Computed values

Zr4CaS8 in C2/m | DFT (r2SCAN) | average volume of calcium atoms by Bader partitioning: 14.2 Å³ | average volume of zirconium atoms by Bader partitioning: 12.8 Å³ | average volume of sulfur atoms by Bader partitioning: 31.0 Å³
ordered Sc3PSe0.5S1.5 in C2/m | DFT (r2SCAN) | n(S 3p) per atom summed over filled states: 4.8 | occupied S 3p band center relative to the Fermi level: -5.41 eV
EuRu2Ge2 in I4/mmm | DFT (r2SCAN) | second-order elastic constant C11: 200 GPa | second-order elastic constant C12: 78.4 GPa | second-order elastic constant C13: 69.1 GPa | second-order elastic constant C33: 144 GPa | second-order elastic constant C44: 57.5 GPa | second-order elastic constant C66: 82.4 GPa
AlFe6Si in P4/mmm | DFT (r2SCAN) | closest Fe–Fe contact distance: 2.53 angstrom | shortest Fe–Si bond length: 2.53 angstrom | shortest Fe–Al bond length: 2.55 angstrom
Re3K2Se6 in C2/c | DFT (r2SCAN) | hole mass along the b-axis: 0.67 mₑ | hole effective mass along the c axis: 3.4 mₑ | hole effective mass along the a axis: 24 mₑ
Zn2Rb2TeO6 in C2/m | r2SCAN shifted to the HSE06 gap | refractive index along c* at a wavelength of 589 nm: 1.77 | refractive index for 589 nm light polarised parallel to the a-axis: 1.82 | refractive index along the b axis at 589 nm: 1.83
Hg2Tl2Se2S in P-1 | r2SCAN+rVV10 | band center ε_4p − E_VBM of occupied Se states: -2.13 eV | n(S 3p) per atom summed over filled states: 4.8 | band center ε_3p − E_VBM of occupied S states: -2.37 eV
Zn4TeSe3 in P-43m | r2SCAN with spin–orbit coupling | spin-orbit split-off energy: 0.53 eV | SOC-induced valence-band spin splitting: 0.00 meV | conduction band spin-splitting energy: 0.00 meV
Bi2AgSc in P4/mmm | DFT (r2SCAN) | shortest Ag–Bi bond length: 3.18 angstrom | shortest Sc–Bi bond length: 3.18 angstrom
HfTaFe in I4mm | DFT (r2SCAN) | ħω_p: 4.79 eV | RMS Fermi velocity: 4.36 ×10⁵ m/s | ρλ: 10.1 ×10⁻¹⁶ Ω m² | min. plasma freq.: 4.30 eV | ωp,max: 5.02 eV | ρ0λ along the best axis: 9.20 ×10⁻¹⁶ Ω m²
KSbS3 in P21 | r2SCAN with spin–orbit coupling | SOC-induced valence-band spin splitting: 0.00 meV | valence-band spin-splitting coefficient α: 0.14 eV Å | conduction band spin-splitting energy: 75 meV | conduction-band spin-splitting coefficient α: 0.76 eV Å
CeFe2Ge2 in I4/mmm | DFT (r2SCAN) | shortest Fe–Ge bond length: 2.48 angstrom | shortest Ce–Ge bond length: 3.11 angstrom
Mg2YLa in P4/mmm | DFT (r2SCAN) | bulk elastic modulus: 38 GPa
AuY4AsTe2 in P2/m | r2SCAN+rVV10 | total DOS at the Fermi energy calculated with SOC: 0.57 per eV per atom
Ga2Au4ScCa in R-3m | DFT (r2SCAN) | unscreened intraband plasma energy: 5.68 eV | lowest principal unscreened plasma frequency: 4.57 eV | lowest plasmon frequency: 12.41 eV | quasi-static Q_LSPR (−ε1/ε2) at 633 nm: 1.1 | solar absorptance of an opaque sample: 28 % | light transmittance τv of a 10 nm layer: 36 %
ScPtAu2 in I-4m2 | DFT (r2SCAN) | n(Sc 3d) per atom summed over filled states: 1.9 | occupied Sc 3d band center relative to the Fermi level: -3.13 eV | n(Pt 5d) per atom summed over filled states: 9.1 | occupied Pt 5d band center relative to the Fermi level: -3.24 eV | n(Au 5d) per atom summed over filled states: 9.6 | occupied Au 5d band center relative to the Fermi level: -5.18 eV